Simulation summary

individual Au atom on an uncovered InP(110) substrate by rev-vdW-DF2 (remark: the same calculation in r2SCAN+rVV10 missed its lab check on barriers) → E_a for hopping along the fast-diffusion direction 0.118 eV, surface migration energy by the hopping mechanism, second easiest direction 0.870 eV
Ga-O bond-breaking reaction in aqueous etching of Ga silicate by the F⁻ ion (cluster model Ga(OH)₂(H₂O)-OSi(OH)₃), with 3 extra explicit water molecules and 1 M etchant, route where the new group first attaches to the metal by LC-ωPBE-D3(BJ)/SMD//B3LYP-D4 (remark: this method missed its lab check; includes the metal's uptake of water; the metal may hold too few waters; forms with a further bridge, which can be much lower, were left out) → relative Gibbs energy of the pre-reactive complex (25 °C, separated reactants as zero) -12.3 kJ/mol, ΔG(separated reactants → intermediate) at 25 °C, with the bond still intact and a new ligand other than water on the metal -24.3 kJ/mol, ΔG(separated reactants → TS2) for Ga–O bond cleavage with 2 transfers of H at 25 °C 27.9 kJ/mol
CF₂ adsorption complex on hydroxylated α-Al₂O₃(0001) (5.1 terminal OH/nm², 5.1 bridging OH/nm²), coverage 0.73 × 10¹⁴ cm⁻², molecular state by r2SCAN+rVV10 (remark: not checked against measurements; at best metastable, as a reacted form is lower in r2SCAN+rVV10; a bond of the surface opens) → energy of adsorption, negative when adsorption is favorable -1.20 eV
solid Re(Et)O3, molecular crystal, space group P21/c, 4 formula units per primitive cell by rev-vdW-DF2 → mean bond length ⟨d(Re–O)⟩ 1.730 Å, mean bond length ⟨d(Re–C)⟩ 2.069 Å, minimum intermolecular O–H distance 2.49 Å, minimum intermolecular O–C distance 3.32 Å, shortest nonbonded H...H distance between molecules 2.49 Å, shortest nonbonded Re...Re distance between molecules 4.36 Å
SiH₃SiH₂ adsorbed on Si-terminated CoSi₂(111) precovered with 2.7 cyclopentadienyl (Cp) per nm², surface cell area 1.49 nm² by rev-vdW-DF2 (remark: the layer rearranges into a higher form than its reference, and a lower one may exist; the search may have missed a lower arrangement of the layer) → net atoms-in-molecules (AIM) charge of the adsorbate -0.14 e, Δφ on adsorption 0.49 eV, harmonic ν_max of the adsorbate 2155 cm^-1
protolysis MoO₂I₂ + (CH₃)₂NNH₂ → MoO₂(CH₃N(CH₃)NH)I + HI (gas phase) by ωB97M-V//ωB97X-D3(BJ) (remark: this method missed its lab check on activation energies) → H(TS) − H(separated reactants) at 298 K on the singlet (S = 0) surface 1.0 kJ/mol
uncharged 180-degree domain wall in monolayer SnGeSe₂ with the SnS structure (Sn and Se below, Ge and Se above), started on a row with a lower metal, two walls per 10 cells by DFT-PBEsol (remark: not checked against measurements; the wall may be at a saddle, and functionals differ widely) → domain wall energy (negative if stripe domains are favored) 29.81 meV/Å, wall width (steepest-slope definition, between rows) 6.4 Å, max. polar off-centering between DWs divided by the monodomain value 0.98
isolated Pt atom on a single WS₂ layer by rev-vdW-DF2 (remark: the same calculation in r2SCAN+rVV10 missed its lab check on barriers) → E_a for hopping along the fast-diffusion direction 0.498 eV
BeO (P6₃mc, #186), wurtzite-type, sheared along [11̄00] on (0001) with the remaining stresses relaxed to zero by DFT (r2SCAN) → effective elastic constant of the slowest sound wave at shear strain γ = 28% 20.9 GPa
bare ZrN(100), etch step CF4(g) → CF3 (on 2 Zr) + F (on 1 Zr) (CF4 breaking its C-F bond), 1.36 nm² cell by r2SCAN+rVV10 (remark: its electronic state is in doubt) → fluorine-carbon distance in the transition-state geometry, for the bond that breaks 1.65 Å, lower-bound estimate of the imaginary harmonic frequency at the transition state 719 cm^-1
amorphous indium gallium zinc oxide with an atomic ratio of In:Ga:Zn = 3:1:1, O atom (bonded to 4 In; 3.06 Å from the defect) at interstitial H (charge -1; as a hydroxyl; nearest metals Ga at 2.5 Å, In at 2.6 Å, In at 2.6 Å, Ga at 2.6 Å and In at 3.1 Å) by DFT (r2SCAN) (remark: such values missed their lab check; a learned potential made the glass; metals trap two of the electrons, and in HSE06 such forms are almost never as stable as charge +1) → nuclear quadrupole coupling constant C_Q of ¹⁷O 1.49 MHz, asymmetry η_Q of the quadrupole coupling tensor 0.73
diamond cubic Si, defect pair of gallium on a lattice site and gold on a lattice site (Ga_Si–Au_Si), charge +1, spin 1/2, about Cs symmetry, nucleus: Si with 3 Si at 2.34 to 2.37 Å and 1 Ga at 2.39 Å, 6.12 Å from the atom with the most spin by hybrid DFT (HSE06) (remark: the isotropic part lacks core polarization) → ²⁹Si principal hyperfine coupling constant (smallest in magnitude) -9.26 MHz, ²⁹Si hyperfine parameter A_2 (principal values ordered by magnitude) -9.26 MHz, ²⁹Si A-tensor eigenvalue of greatest magnitude -23.9 MHz
an O vacancy with added 2 H near the interface of monoclinic HfO2(001) on amorphous SiO2, 0.2 Å into the monoclinic HfO2 from interface 1 by TASK (remark: one site in one model; the passivant doesn't stay bonded at the defect; the defect moves or rebonds away from this site; a nearby site is lower; a lower state of another sort isn't counted; includes a wider rearrangement of the stack; the same calculation in HSE06 missed its lab check) → ε(+4/+2) − E_VBM (monoclinic HfO₂) 2.98 eV
clean TiN(100), C atom (in C9H17N2Zr; bonded to 3 H and N; one of 4 alike) of the adsorbed product of the step ZrCp(NMe2)3 → Zr(C5H5)(NMe2)2* + NMe2*, adsorbate coverage of 0.86 per nm² by r2SCAN ΔSCF on r2SCAN+rVV10 geometries (remark: not checked against measurements; the program warned about the relaxation's electronic state; the product may have lower forms) → initial-state part of the C 1s shift (relative to C bonded to 3 H and N in gaseous ZrCp(NMe2)3, after adding the adsorbate-free surface's work function) 0.35 eV
hydroxylated α-cristobalite SiO₂(101) (single silanols, 4.9 OH/nm²), band of the scissor of CH2 bonded to C and Zn (one mode per cell) at the reacting site after the step O-SiMe3* + ZnEt2 → O-ZnEt* + SiMe3Et (earlier: SiMe3(NMe2) binds at O-H and loses NMe2 as HNMe2), cell area 1.6 nm² by DFT-PBEsol (remark: not checked against measurements; the product may have lower forms) → surface-normal component of the infrared intensity per cell 5.0 km/mol
amorphous Al2O3 on β-Ga2O3(-201), O atom (bonded to 1 H at 1.03 Å and 3 Ga at 1.92 to 2.17 Å; bonded to the added H; 5.6 Å into the β-Ga2O3 from the interface) at an O vacancy with added 2 H (charge +4; 2.5 Å into the β-Ga2O3 from the interface) in a stack by HSE06 ΔSCF (remark: atoms' shifts narrowly missed their lab check; one small model of the interface; the glass has partly ordered; includes a wider rearrangement of the stack; atoms move off their sites; the passivant doesn't stay bonded at the defect) → O 1s chemical shift relative to the same atom in the absence of the defect 2.61 eV